Formula & Case & Functional & Remark & Gallium 2p core-level binding energy minus its mean value in the film without defects [eV] \\
\hline
amorphous form of InGaZnO$_{4}$ & Ga atom (neighbours O at 1.81, 1.82, 1.86 and 1.90 Å; nearest metal Zn at 3.09 Å; 2.46 Å from the defect) at interstitial H (charge +1; as a hydroxyl; nearest metals Ga at 2.5 Å, Ga at 2.6 Å, In at 2.6 Å, Ga at 2.9 Å and Zn at 3.1 Å) & LAK ΔSCF on r2SCAN geometries & not checked against measurements; a learned potential made the glass; without the cell's charged background, about 0.2 eV higher per unit of positive charge & 0.32 \\